* Ti2FeIr in Fm-3m, (110) face, thickness t = 6.4 Å: DFT-LDA density of states within about 0.2 eV of the Fermi level 0.856 states/eV per atom, spin polarisation near the Fermi level -4.84 %, largest spin moment on one atom 0.300 μB